First-principles data

| formula | space group | case | method | remark | result | lab value |
|---|---|---|---|---|---|---|
| rhombohedral BiSbTe₃ | R3̄m | ultrathin sheet, N = 2 layers | PBE+D3(BJ) | - | E_vac − E_CBM 4.4 eV | - |
| monoclinic ordered W₀.₅Mo₀.₅Te₂ | Pm | - | vdW-DF | doubtful: it relaxed to a cell whose proportions differ from the given one's by over 8% | mean density of states in a window of roughly ±0.4 eV centred on E_F 0.306 states/eV per atom | - |
| NbAl5 | P6322 | (10-10) surface, 13.0 Å film | r²SCAN | - | mean density of states in a window of roughly ±0.2 eV centred on E_F 0.406 states/eV per atom | - |
| monoclinic ordered In₀.₃₇₅Al₀.₆₂₅P | Cm | Hg replacing Al (HgAl) (site 4 of 5), 1-in-10 replacement | PET-OMat-S (machine-learned potential) | - | substitutional energy 2.1 eV | - |
| KLiMnO2 | C2/m | Fe substituting for Mn, 1 in 6 | LDA | - | unit-cell parameter a 10.73 Å; lattice parameter b 3.320 Å; lattice constant c 8.057 Å; average nearest-neighbor distance at the 4-coordinate dopant site 1.975 Å; relative variation of the volume per atom -0.873 % | - |
| rhombohedral PbF₂ | R3̄m | -3% biaxial strain in the (111) plane | HSE06@PBE | - | computed largest eigenvalue gap in the neighborhood of the Fermi level 5.602 eV; computed gap between the highest occupied and lowest unoccupied levels 5.602 eV | unstrained PbF2 (phase not stated): band gap 5.8 eV (300 K) |
| orthorhombic Al₃Ga₂P₂As₃ | Imm2 | - | PET-OMAD-S+D3(BJ) (machine-learned potential) | - | lowest optical phonon frequency at Γ (imaginary shown as negative) 64.13 cm^-1 | - |
| trigonal W₂Nb₂S₅Se₃ | P3m1 | Bi replacing Se (BiSe) (site 2 of 3), 1-in-9 replacement | r²SCAN | - | mean density of states in a window of roughly ±0.4 eV centred on E_F 0.351 states/eV per atom | - |
| monoclinic Ga₄InAlAs₆ | Cm | - | r²SCAN | - | computed energy band gap 1.0 eV | - |
| hexagonal SnAuLi (112̄0) surface | P6₃/mmc | 7.1 Å thick film | GGA-PBE | - | WF 4.2 eV | - |
| trigonal Al₂NP (112̄0) surface | P3m1 | 6.9 Å thick film | GGA-PBEsol | - | ionisation energy 5.3 eV | - |
| monoclinic Sn₂Ge₂TeSe₃ | Cm | - | r²SCAN | - | E_form -0.2 eV per atom | - |
| cubic Pb₃SnTe₄ | Pm3̄m | - | r2SCAN+rVV10 | - | V/N 34 Å3/atom | - |
| monoclinic InSc₂Y₃N₆ | Cm | - | GGA-PBE | - | hole effective mass (harmonic mean over directions) 0.583 m0; ΔE_mix vs. C2/m Sc₅InN₆ and C2/m Y₅InN₆ 38.85 meV per atom | - |
| PbTl2GeTe2 | R3m | sheet, 2 layers | LDA | - | WF 5.1 eV | - |
| fluorite-type CuAl₂ (110) surface | - | 6.1 Å thick film | PBEsol+D3(BJ) | - | WF 4.5 eV | - |
| Hf3SnSe2S6 | C2/m | sheet, 1 layer | GGA-PBE | - | ionisation energy 6.3 eV | - |
| CaHfIrZn | F-43m | - | GGA-PBE | doubtful: it includes the strain energy of another functional's geometry | E_form -0.3 eV per atom | - |
| trigonal AlGa₅P₆ | P3m1 | Sn replacing Ga (SnGa) (site 1 of 5), Sn doping level: 5% | GGA-PBE | - | computed gap between the highest occupied and lowest unoccupied levels 0.000 eV | - |
| monoclinic Ge₈S₂Se₃Te₃ | Pm | neutral Ge vacancy (VGe) (site 5 of 8), 32-atom supercell, referenced to the pure elements | r2SCAN+rVV10 | doubtful: it includes the strain energy of another functional's geometry | formation energy E_f 1.4 eV | - |
| anti-CdI2-type Ti2O | P-3m1 | (11-20) surface, 8.9 Å film | PBE+U | - | mean density of states in a window of roughly ±0.2 eV centred on E_F 0.707 states/eV per atom | - |
| trigonal Mo₂WTaSe₈ | P3m1 | neutral Se vacancy (VSe) (site 8 of 8), 36-atom simulation cell | optB88-vdW | - | mean density of states in a window of roughly ±0.4 eV centred on E_F 0.258 states/eV per atom | - |
| chalcopyrite AlLiTe₂ | - | - | GGA-PBEsol | - | E_form -0.7 eV per atom | - |
| La2HfTiO7 | Imma | - | r²SCAN | doubtful: it includes the strain energy of another functional's geometry | ΔE_mix vs. Fd3̄m La₂Hf₂O₇ and Fd3̄m La₂Ti₂O₇ 2.887 meV per atom | - |